rearranged form of bare monoclinic HfO2(001), then modified (O replaced by 2 Cl: 5.7 per nm²), recoil ejection of HfCl2 from the surface, kick along the outward normal to the group HfCl2 as a whole, which has 1 Hf-O and 2 Hf-Cl bonds to the surface and whose Hf lies 1.98 Å below the highest atom, 1.06 nm² cell at 0 K, one trajectory after a recoil of 3.963 eV / r2SCAN molecular dynamics (remark: may be off, as the trajectory didn't conserve energy well) / gain in potential energy (at 596.02 fs): 3.12 eV / gain in potential energy (at 749.02 fs): 3.25 eV / gain in potential energy (at 887.02 fs): 3.30 eV
OH-bearing amorphous SiO2 in reconstructed form, with HF added at 0.7 per nm², recoil ejection of Si(OH)2 from the surface, single 16.64 eV recoil event, entire Si(OH)2 fragment knocked perpendicularly away from the surface, initially held by 2 Si–O bonds with its Si atom 2.52 Å lower than the highest atom, lateral cell area 1.45 nm², 0 K / r2SCAN molecular dynamics (remark: a learned potential made the glass) / gain in potential energy (at 82.78 fs): 11.07 eV / gain in potential energy (at 103.35 fs): 11.44 eV / gain in potential energy (at 130.93 fs): 11.99 eV / gain in potential energy (at 162.43 fs): 11.32 eV
Cl/Si0.5Ge0.5(100)-(2×1) at a coverage of 1 Cl per dimer atom, one impact of a neutral 15 eV Ar atom, normal incidence, aimed 0.1 Å from the highest Si atom, on a line passing 0.64 Å from an Cl 1.9 Å above the top and 0.10 Å from an Si at the top, slab at 0 K, depths below the host's highest atom, negative above it / r2SCAN molecular dynamics (remark: one trajectory, not a mean) / gain in potential energy (at 476.3 fs): 6.81 eV
clean Cu(100) surface after addition of 1.0 Cl/nm², recoil ejection of Cu from the surface, surface-normal outward recoil, Er = 5.337 eV, Cu with 8 Cu-Cu / 1 Cu-Cl bonds to the surface, 1.67 Å below the topmost atom, lateral cell 1.01 nm², 0 K, one trajectory / r2SCAN molecular dynamics / gain in potential energy (at 143.52 fs): 4.46 eV / gain in potential energy (at 188.17 fs): 4.45 eV
bare 4H-SiC(11-20), recoil ejection of Si from the surface, kick along the outward normal to the Si atom, which has 3 Si-C bonds to the surface and lies 0.23 Å below the highest atom, 1.07 nm² cell at 0 K, one trajectory after a recoil of 14.0 eV / r2SCAN molecular dynamics / gain in potential energy (at 54.75 fs): 10.94 eV / gain in potential energy (at 69.74 fs): 11.54 eV / gain in potential energy (at 90.53 fs): 11.64 eV
Si(110) with one chemisorbed hydrogen atom on every atop site, one impact of a neutral 25 eV Ar atom, incident along the surface normal, on a trajectory passing 1.30 Å from the H atom 1.2 Å above the top and 1.31 Å from the Si atom at the top, substrate at 0 K, depth measured down from the topmost host atom, negative above it / r2SCAN molecular dynamics (remark: one trajectory, not a mean) / gain in potential energy (at 42.4 fs): 8.51 eV / gain in potential energy (at 50.9 fs): 10.02 eV / gain in potential energy (at 61.2 fs): 15.15 eV / gain in potential energy (at 102.8 fs): 18.16 eV / gain in potential energy (at 207.5 fs): 16.93 eV / gain in potential energy (at 304.3 fs): 12.85 eV